Computed values

With r²SCAN+rVV10//rev-vdW-DF2, we obtain for CH₂CHCH₂-precovered Rh(211) (2.8 CH₂CHCH₂ per nm²) with adsorbed HCO (slab area 1.07 × 10⁻¹⁴ cm² per cell) (remark: the same calculation in rev-vdW-DF2 missed its lab check on clean surfaces; an adsorbed state may be short-lived; the slab's lower magnetic state isn't used) a formation energy w.r.t. CH₄(g) + H₂O(g) + H₂(g) of 1.28 eV and a ΔE_ads relative to the clean surface (positive = weaker adsorption) of 0.32 eV.
With rev-vdW-DF2, we obtain for atomic I adsorbed on Ir(111) precovered with 5.8 I per nm² (1.03 nm² cell) (remark: this method missed its lab check on clean surfaces) an adsorption energy, with more negative values meaning stronger binding of -2.38 eV and a ΔE_ads relative to the clean surface (positive = weaker adsorption) of 0.75 eV.
Calculations on an O atom (bonded to 1 In, 1 Ga and 1 Zn; 2.94 Å from the defect) at interstitial H (charge -1; as H on metal; nearest metals Zn at 1.7 Å, In at 1.8 Å, Ga at 2.8 Å, Ga at 2.9 Å and Ga at 3.4 Å) in amorphous In-Ga-Zn-O (In:Ga:Zn = 1:4:1) with LAK on r²SCAN geometries (remark: such values missed their lab check; a learned potential made the glass; usually not the lowest form at this charge) yield a C_Q(¹⁷O) of 5.50 MHz.
Calculations on h-BN-like AlN with 33.3% Y substitution on the cation sublattice, layers constrained to be planar (on a wurtzite-phase (0001) template at 0% epitaxial strain, single quasirandom Al₃₂Y₁₆N₄₈ supercell) with r2SCAN (remark: the same calculation in HSE06 missed its lab check) yield a computed band gap (counting any defect levels) of 2.19 eV.
Calculations on the reaction Co(EtCp)2* → Co(EtCp)* + (EtCp)* on Si-terminated CoSi2(111) precovered with 6.1 Co per nm² (1.49 nm² cell) with harmonic transition-state theory on r²SCAN+rVV10//rev-vdW-DF2 (remark: the same calculation in rev-vdW-DF2 missed its lab check on clean surfaces' barriers; may include the slab's own magnetism; the path may rise further; only an estimate, as no saddle converged; may be too fast, as any rise to the separated fragments isn't counted) yield a log10(k_f/s⁻¹) at 200 °C of 2.0, a log10(k_f/s⁻¹) at 300 °C of 3.8 and a log10(k_f/s⁻¹) at 400 °C of 5.2.
With r²SCAN ΔSCF on r²SCAN+rVV10 geometries, we obtain for a surface O atom (bonded to H and Si, and to Fe of the adsorbate; donating an H bond to O; 0.3 Å below the adsorbate-free surface's top heavy atom) beside the adsorbed product of the step Fe(CO)5 → Fe(CO)4* + CO on α-cristobalite SiO2(101) with 4.9 single silanols per nm² (coverage 0.61 per nm²) (remark: its lab check passed, but had no case like this; the product may have lower forms; less sure, as electrons probably drifted into a level that the hole pulls down) an O 1s BE (vs. E_vac of the adsorbate-free surface, one-point calibration to experiment) of 539.04 eV, an O 1s chemical shift referenced to the substrate's own O 1s line of 1.07 eV and a final-state term of ΔE_B(O 1s) relative to the substrate peak of 0.04 eV.
With r2SCAN, we obtain for O interstitial (O_i) near the interface, m-HfO₂(001) on a-SiO₂ (0.3 Å into the monoclinic HfO2 from interface 2, bonded to 2 Si at charge +2, bonded to 2 Si at charge -2, Fermi level at the VBM of monoclinic HfO2, against O2 molecules) (remark: one site in one model; the defect moves or rebonds away from this site; its depth differs with its charge; not checked against measurements) a formation energy for a defect charge of +1 of 0.09 eV.
Calculations on diffusion of N along the Mo(110)–Ru(0001) coincidence boundary (commensurate 15:16 supercell, rotated 24.7°, with Ru strained 3%/0.9%) with RPBE (remark: the same calculation in r2SCAN missed its lab check; an idealized interface) yield an activation enthalpy of diffusion in the [1̄11] direction, including any defect formation enthalpy of 1.18 eV, an activation enthalpy of diffusion in the [11̄2] direction, including any defect formation enthalpy of 1.18 eV, an activation energy in the easiest direction minus the bulk value of 0.50 eV and an activation energy in the easiest direction minus the bulk value, plus the segregation energy of -0.27 eV.
With r²SCAN+rVV10, we obtain for the band of the Ge-H stretch of GeH bonded to Ge and two Si (one mode per cell) at the reacting site after the step Si-H* + Hf(NEtMe)4 → Si-Hf(NEtMe)3* + HNEtMe on Si0.5Ge0.5(100)-(2×1), with one H on each dimer atom (1.2 nm² cell) (remark: not checked against measurements; one random arrangement of the alloy; the product may have lower forms) an IR intensity per cell from the dynamic dipole normal to the surface of 23 km/mol.
With r²SCAN on HSE06 geometries, we obtain for a complex of a native O interstitial and a Sn substitutional on Hf in m-HfO₂ (charge -1, spin 1/2, about C1 symmetry, nucleus: Sn with 7 O at 2.03 to 2.29 Å, part of the defect, 3.62 Å from the atom with the most spin) (remark: this charge is never the stable one; the isotropic part lacks core polarization) a ¹¹⁹Sn isotropic hyperfine parameter of 0.45 MHz and a ¹¹⁹Sn dipolar hyperfine coupling T (A∥ = a_iso + 2T) of -0.54 MHz.
With HSE06, we obtain for a Si substitutional on S in ordered ZnSe₀.₂₅S₀.₇₅ in #215 (ordered phase of the alloy) (remark: the host's gap may be too narrow) a (2-/-) double acceptor level above the valence band of 2.45 eV and a (2-/-) double acceptor level below the conduction band of 0.59 eV.
Calculations on a surface O atom (bonded to 2 H and Al; donating 2 H bonds to O; level with the adsorbate-free surface's top heavy atom; one of 2 alike) beside reacted SiH2Cl2 (split into ClH2Si (on O) and Cl (with no bond to the surface)) on OH/H₂O-terminated AlN(0001) (3:1, one adsorbate on each top Al atom) (areal coverage of 1.00 per square nanometer) with r²SCAN+rVV10 (remark: the slab has an unscreened polarization field; the surface is metastable, as it has a lower form; other products may be lower) yield a minimum bond distance r_min(O–H) of 1.01 angstrom, a length of the longest oxygen–hydrogen bond of 1.02 angstrom, a bonded O–Al distance of 1.84 angstrom and a H-to-acceptor separation in the shortest hydrogen bond donated to oxygen of 1.63 angstrom.
Calculations on La on Hf's site next to a vacancy of O in HfZrO4 in Pc (polar orthorhombic phase, Hf and Zr in alternate (001) planes, charge -3, on the O site with 2 Hf at 2.04 to 2.13 Å and 1 Zr at 2.17 Å, atom: Hf with 6 O at 2.07 to 2.30 Å, 2.1 Å from the defect) with HSE06 ΔSCF on r²SCAN geometries (remark: such values missed their lab check, which had only other elements; the frozen core may make Hf's shifts 10 to 20% too large) yield a Hf 4f core-level shift (CLS) referenced to the ideal bulk crystal of -2.00 eV.
With r²SCAN+rVV10, we obtain for HfO₂ with the monoclinic P21/c structure, N incorporated on 3.12% of anion sites, O-site vacancies (1.56%) providing charge compensation (Hf₃₂O₆₁N₂ cell, energetically most favorable orientation of this phase when held to the polar phase's (001) plane at -2% equibiaxial strain) (remark: not checked against measurements) a short lattice constant of the pseudocubic cell of 4.919 angstrom, a length of the middle pseudocubic axis of 5.123 angstrom and a longest edge of the pseudocubic cell of 5.349 angstrom.
Calculations on the etch step *InCl2 + Cl2(g) → *InCl2-Cl + Cl (on 1 As) (Cl2 splitting its Cl-Cl bond; once the site has reacted with 2 Cl2) on clean InAs(110) surface (periodic surface cell, 1.57 nm² in area) with r²SCAN+rVV10 yield a zero-point vibrational energy correction to the adsorption energy before reaction of 0.01 eV.
Calculations on a complex of a Li substitutional on Ga and a Fe substitutional on Ga in beta-Ga₂O₃ in #12 (most favourable atomic arrangement for each defect charge) with DD-r²SCAN (remark: the supercell may bias an open shell's anisotropy; not checked against measurements) yield a P_min (q = -1, E_F at VBM), lowest principal value of the elastic dipole tensor P_ij (P > 0 for expansion) of -1.5 eV, a middle of the three eigenvalues of the elastic dipole P, charge state q = -1, Fermi level pinned at the VBM, P > 0 for expansion of 1.4 eV and a most positive principal value of the elastic dipole tensor for charge state -1, Fermi level pinned at the VBM (positive for an expansive defect) of 1.8 eV.
With PBE0-D3(BJ)/SMD//B3LYP-D4, we obtain for the HF-induced splitting of the Si–N bond in a water-solvated silicon nitride cluster (SiF₃-NHSi(NH₂)₃) (plus 3 explicit H2O, etchant conc. 1 M, proceeding associatively) (remark: this method missed its lab check; another path, with a much lower barrier, may be taken instead; ωB97M-V's Si-N barriers are far below those from measured etch rates) a Gibbs energy of activation at 25 °C taken as the largest increase from the reactants or any preceding minimum of 44.6 kJ/mol and a log10 of the Eyring rate constant per bond (s⁻¹) at 25 °C and 1 M etchant of 5.0.
Calculations on ZrCp(NMe2)3 adsorbed on the bare Ti(0001) surface (0.84 intact molecules per nm²) with r²SCAN+rVV10 (remark: partly dissociated, with a bond stretched by over 18%; may include a change of the slab's magnetic state; the slab's magnetism is unchecked; the slab's magnetism is probably much exaggerated; at best metastable, as a reacted form is lower in r2SCAN+rVV10; some Bader basins are ill defined) yield a q_ads (Bader, net) of -3.36 e.
With ωB97M-V//r²SCAN+rVV10, we obtain for the reaction N-WCl4* + NH3 + NH3 → N-WCl3(NH2)* + NH3·HCl (co-reactant's ligand exchange; following N-H* + WCl5 → N-WCl4* + HCl; the grafted W is bonded to one N of the surface; one surface proton has also moved) on β-phase Si₃N₄(0001) with surface group densities of 6.0 nm⁻² (NH₂) and 6.0 nm⁻² (NH) (slab model with a 1.50 nm² lateral cell) (remark: r2SCAN+rVV10 missed its lab check on barriers) an activation energy from the adsorbed state of 1.21 eV, a transition state energy with respect to the isolated reactants of -0.16 eV and a barrier for the back reaction out of an intermediate of 0.59 eV.
With HSE06 ΔSCF on r²SCAN geometries, we obtain for Hf on Zr's site next to interstitial O in monoclinic ZrO2 in P21/c (charge -2, atom: Hf with 7 O at 2.04 to 2.33 Å, part of the defect) (remark: such values missed their lab check, which had only other elements; the frozen core may make Hf's shifts 10 to 20% too large) a Hf 4f XPS chemical shift vs. Hf on the Zr site (q = 0) of -0.36 eV.
With PBEsol on r²SCAN geometries, we obtain for dissolved Cr in NbSi2 in P6222 (rich limits set by the pure elements or spontaneous vacancies, ignoring other compounds) (remark: the same calculation in r2SCAN missed its lab check; this route is in doubt) an activation energy for Nb-vacancy-mediated diffusion at equilibrium under Nb-rich conditions, referenced to the most stable site of 8.57 eV and an equilibrium activation energy for diffusion by the Nb vacancy mechanism, relative to its most stable site (Si-rich limit) of 6.59 eV.
Calculations on an O atom (bonded to 2 Ga and 2 Zn; 3.29 Å from the defect) at an O vacancy (charge 0; the missing O was bonded to 2 Ga and 1 Zn; nearest metals Ga at 1.4 Å, Zn at 1.8 Å, Ga at 2.0 Å, Zn at 3.1 Å and Zn at 3.2 Å) in amorphous Ga-Zn oxide (Ga:Zn = 1:1) with HSE06 on r²SCAN geometries (remark: such values missed their lab check; a learned potential made the glass) yield a C_Q(¹⁷O) of 2.66 MHz.
With HSE06 on r²SCAN geometries, we obtain for an O atom (bonded to 2 In and 1 Zn; 3.06 Å from the defect) at an O vacancy holding two H (charge +2; as one H on metal and a hydroxyl; the missing O was bonded to 3 In and 1 Zn; nearest metals Zn at 1.9 Å, In at 2.1 Å, In at 2.2 Å, Ga at 3.7 Å and In at 3.8 Å) in amorphous In-Ga-Zn oxide (In:Ga:Zn = 2:1:2) (remark: such values missed their lab check; a learned potential made the glass) a C_Q(¹⁷O) of 4.19 MHz.
With ωB97M-V/SMD//B3LYP-D4, we obtain for the first transition state in the aqueous cleavage of the Hf-N bond of HfF3-NH2 (a cluster model of the oxidised surface of a nitride of Hf) by F⁻ (3 further explicit waters, etchant at 1 mol/L, a path on which the metal first binds the new group; at this point: Hf-F forms) a Wiberg bond index of the Hf–N bond to the leaving group of 0.35, an intrinsic atomic orbital (IAO) charge on the Hf center of 1.81 e, a net atomic charge of the leaving N from IAO population analysis of -0.80 e and a Hf-F WBO (bond being formed) of 0.11.